Computed values

Task: estimate the DFT-r2SCAN result for La5CS4 (I4/m, no. 87) (remark: metallic, and in good metals electrons carry most of the heat).
Answer: bulk modulus divided by modulus of rigidity 1.78, longitudinal acoustic velocity 5.13 km s⁻¹, sound velocity vT (shear mode) 2.91 km s⁻¹, Debye sound velocity vD 3.24 km s⁻¹, Debye temperature TD 330 K and minimum phonon thermal conductivity 0.72 W m⁻¹ K⁻¹

Q: What does DFT-r2SCAN give for CuCrZrS4 (Cm, no. 8)?
A: The slope of Eg versus pressure is -40.1 meV/GPa, the computed V(dE_g/dV) is 2.57 eV, the computed aV (lowest direct gap) is 2.30 eV, the fractional change in magnetic moment per fractional change in volume is 0.27 and the K is 64.0 GPa.

Task: estimate the DFT-r2SCAN result for ZnAl2 (P-3m1, no. 164).
Answer: Bader volume averaged over Zn sites 16.5 Å^3 and Bader volume averaged over Al sites 15.0 Å^3

Task: estimate the r2SCAN+rVV10 result for Sr2GaAlTe5 (Cmc21, no. 36).
Answer: hole effective mass along the a axis 0.42 m₀, effective mass of holes in the c direction 0.93 m₀ and mh* along b 2.1 m₀

Q: What does r2SCAN+rVV10 give for BeTe (R-3m, no. 166)?
A: The distance between the nearest beryllium and tellurium atoms is 2.45 Å.

Task: estimate the r2SCAN+rVV10 result for Na3NdAc2Se6 (C2/m, no. 12).
Answer: distance between the nearest neodymium and selenium atoms 2.98 Å, distance between the nearest sodium and selenium atoms 3.02 Å and distance between the nearest actinium and selenium atoms 3.08 Å

Task: estimate the DFT-r2SCAN result for GdBi2O4F (P4/mmm, no. 123).
Answer: n(Gd 5d) per atom summed over filled states 1.1, DOS-weighted average of E − E_VBM over occupied Gd 5d states -2.99 eV, n(Gd 4f) per atom summed over filled states 7.1, DOS-weighted average of E − E_VBM over occupied Gd 4f states -2.22 eV, n(Bi 6s) per atom summed over filled states 1.7 and DOS-weighted average of E − E_VBM over occupied Bi 6s states -8.29 eV

Q: What does r2SCAN+rVV10 give for Li2MnUTe4 (P2/m, no. 10)?
A: The volume magnetization μ0M is 0.38 T and the spin polarization of the density of states at the Fermi level is 100 %.